DFT-r2SCAN predicts that interstitial H in amorphous InGaZnO4 (cooled at 270 K/ps) (168-atom sample no. 8) (remark: a learned potential made the glass; not checked against measurements; the RPA puts such levels lower in energy) has a depth of the (+1/-1) level below the conduction band edge with each charge state at its most stable site and only the hydride counted at -1 of -1.00 eV and a defect level +1/-1 below EC (positive = below the CBM), with each charge state at its minimum-energy site of -0.50 eV.